DFT results

| Formula | Symmetry | Functional | E_f [eV atom⁻¹] |
|---|---|---|---|
| HfTiVSe6 | No. 8 | r²SCAN+D3(BJ) | -1.2 |